Calculated properties

Task: estimate the r²SCAN+rVV10 result for a surface Ga atom (bonded to 3 O, and to O of the adsorbate; 0.9 Å below the adsorbate-free surface's top heavy atom) beside the adsorbed product of the step O-H* + O-AlMe(OiPr)* → (O)2Al(OiPr)* + CH4 (earlier: AlMe2(OiPr) monomer binds at O-H and loses Me as CH4) on amorphous InGaZnO$_{4}$ with a surface OH density of 6.9 nm⁻² (coverage = 0.86/nm2) (remark: one small patch, and a learned potential made the glass; the surface is metastable, as it has a lower form; the product may have lower forms).
Answer: Ga-O bond length (min) 1.77 angstrom, longest Ga-O bond distance 1.88 angstrom and bond length between surface Ga and adsorbate O 2.00 angstrom